First-principles data

Within r²SCAN, ordered PbSe0.375Te0.25S0.375 (P2/m, no. 10) is found to have a mean separation ⟨d⟩ between tellurium and its 6 closest neighbors of 3.146 Å and a mean separation ⟨d⟩ between sulfur and its 6 closest neighbors of 3.091 Å.